r²SCAN+rVV10 shifted to the HSE06 gap gives SrIn2PaCl8 (space group Pmmm) a calculated absorption edge offset above E_g of 0.64 eV, a direct-transition absorption onset at α = 10 × 10⁴ cm⁻¹ of 4.01 eV, a direct optical absorption coefficient α at λ = 589 nm of 0.00 per μm and an ideal PCE at 0.5 μm absorber thickness (direct transitions only) of 2.2 %. r²SCAN+rVV10 shifted to the HSE06 gap gives PtKRbS2 (space group No. 44) a calculated absorption edge offset above E_g of 0.72 eV, a direct-transition absorption onset at α = 10 × 10⁴ cm⁻¹ of 3.53 eV, a direct optical absorption coefficient α at λ = 589 nm of 0.00 per μm and an ideal PCE at 0.5 μm absorber thickness (direct transitions only) of 2.3 %. r²SCAN shifted to the HSE06 gap gives NpKRb2F6 (space group No. 14) a calculated absorption edge offset above E_g of 2.01 eV, a direct-transition absorption onset at α = 10 × 10⁴ cm⁻¹ of 4.83 eV, a direct optical absorption coefficient α at λ = 589 nm of 0.00 per μm and an ideal PCE at 0.5 μm absorber thickness (direct transitions only) of 1.0 %. r²SCAN shifted to the HSE06 gap gives GdH3 (space group No. 194) a calculated absorption edge offset above E_g of 2.01 eV, a direct-transition absorption onset at α = 10 × 10⁴ cm⁻¹ of 2.56 eV, a direct optical absorption coefficient α at λ = 589 nm of 0.19 per μm and an ideal PCE at 0.5 μm absorber thickness (direct transitions only) of 0.2 %. r²SCAN+rVV10 shifted to the HSE06 gap predicts that Al5AuTe8 (space group No. 111) has a calculated absorption edge offset above E_g of 0.29 eV, a direct-transition absorption onset at α = 10 × 10⁴ cm⁻¹ of 2.83 eV, a direct optical absorption coefficient α at λ = 589 nm of 3.3 per μm and an ideal PCE at 0.5 μm absorber thickness (direct transitions only) of 22.1 %. r²SCAN+rVV10 shifted to the HSE06 gap gives Bi2PoSe2 (space group No. 160) a calculated absorption edge offset above E_g of 0.25 eV, a direct-transition absorption onset at α = 10 × 10⁴ cm⁻¹ of 1.41 eV, a direct optical absorption coefficient α at λ = 589 nm of 56 per μm and an ideal PCE at 0.5 μm absorber thickness (direct transitions only) of 18.5 %. r²SCAN+rVV10 shifted to the HSE06 gap gives Ag5YTe4 (space group No. 71) a calculated absorption edge offset above E_g of 0.05 eV, a direct-transition absorption onset at α = 10 × 10⁴ cm⁻¹ of 1.99 eV, a direct optical absorption coefficient α at λ = 589 nm of 10 per μm and an ideal PCE at 0.5 μm absorber thickness (direct transitions only) of 22.0 %. r²SCAN shifted to the HSE06 gap predicts that PuKGeO5 (space group No. 15) has a calculated absorption edge offset above E_g of 0.18 eV, a direct-transition absorption onset at α = 10 × 10⁴ cm⁻¹ of 2.97 eV, a direct optical absorption coefficient α at λ = 589 nm of 0.00 per μm and an ideal PCE at 0.5 μm absorber thickness (direct transitions only) of 13.0 %. r²SCAN shifted to the HSE06 gap gives Cr3NaSe3 (space group No. 176) a calculated absorption edge offset above E_g of 0.01 eV, a direct-transition absorption onset at α = 10 × 10⁴ cm⁻¹ of 1.72 eV, a direct optical absorption coefficient α at λ = 589 nm of 15 per μm and an ideal PCE at 0.5 μm absorber thickness (direct transitions only) of 31.2 %. r²SCAN+rVV10 shifted to the HSE06 gap gives ZnBa2Sb2 (space group No. 72) a calculated absorption edge offset above E_g of 0.30 eV, a direct-transition absorption onset at α = 10 × 10⁴ cm⁻¹ of 1.84 eV, a direct optical absorption coefficient α at λ = 589 nm of 21 per μm and an ideal PCE at 0.5 μm absorber thickness (direct transitions only) of 20.6 %. r²SCAN shifted to the HSE06 gap predicts that CuYBaSeS2 (space group No. 63) has a calculated absorption edge offset above E_g of 0.68 eV, a direct-transition absorption onset at α = 10 × 10⁴ cm⁻¹ of 3.88 eV, a direct optical absorption coefficient α at λ = 589 nm of 0.00 per μm and an ideal PCE at 0.5 μm absorber thickness (direct transitions only) of 7.5 %. r²SCAN+rVV10 shifted to the HSE06 gap gives AgAcTeSe (space group No. 166) a calculated absorption edge offset above E_g of 0.41 eV, a direct-transition absorption onset at α = 10 × 10⁴ cm⁻¹ of 2.85 eV, a direct optical absorption coefficient α at λ = 589 nm of 0.32 per μm and an ideal PCE at 0.5 μm absorber thickness (direct transitions only) of 15.2 %. r²SCAN shifted to the HSE06 gap predicts that PdNa6P2 (space group No. 166) has a calculated absorption edge offset above E_g of 0.43 eV, a direct-transition absorption onset at α = 10 × 10⁴ cm⁻¹ of 1.90 eV and an ideal PCE at 0.5 μm absorber thickness (direct transitions only) of 19.4 %. r²SCAN+rVV10 shifted to the HSE06 gap predicts that LaTlSeS (space group No. 160) has a calculated absorption edge offset above E_g of 0.63 eV, a direct-transition absorption onset at α = 10 × 10⁴ cm⁻¹ of 3.50 eV, a direct optical absorption coefficient α at λ = 589 nm of 0.00 per μm and an ideal PCE at 0.5 μm absorber thickness (direct transitions only) of 3.6 %. r²SCAN shifted to the HSE06 gap gives RhK2H2F8 (space group No. 14) a calculated absorption edge offset above E_g of 0.05 eV, a direct-transition absorption onset at α = 10 × 10⁴ cm⁻¹ of 4.94 eV, a direct optical absorption coefficient α at λ = 589 nm of 0.00 per μm and an ideal PCE at 0.5 μm absorber thickness (direct transitions only) of 3.4 %. r²SCAN+U shifted to the HSE06 gap predicts that Rb2TlUCl8 (space group P2/m) has a calculated absorption edge offset above E_g of 0.07 eV, a direct-transition absorption onset at α = 10 × 10⁴ cm⁻¹ of 3.81 eV, a direct optical absorption coefficient α at λ = 589 nm of 1.4 per μm and an ideal PCE at 0.5 μm absorber thickness (direct transitions only) of 23.6 %.